DFT results

## low-density a-InGaZnO4 (ρ = 5.24 g/cm³), Zn atom (bonded to 5 O at 2.01 to 2.18 Å), quenched sample no. 6, free of defects
LAK on r²SCAN geometries results
remark: such values missed their lab check; a learned potential made the glass
zinc-67 quadrupolar coupling C_Q: 17.5 MHz